[DFT (r2SCAN)] CoMnTe (F-43m), (210) surface: γ_surf = 1.20 J m⁻²
[DFT (r2SCAN)] Sr3GeO5 (P4/ncc), no spin: ρ = 4.96 g/cm³, E_coh per atom = 5.40 eV per atom